Simulation summary

With r2SCAN shifted to the HSE06 gap, we obtain for Eu$_3$Ir$_2$H$_{12}$ (P$\bar{3}$m1, No. 164) a n$_o$(589 nm) of 2.72 and an index of refraction along c at a wavelength of 589 nm of 2.96.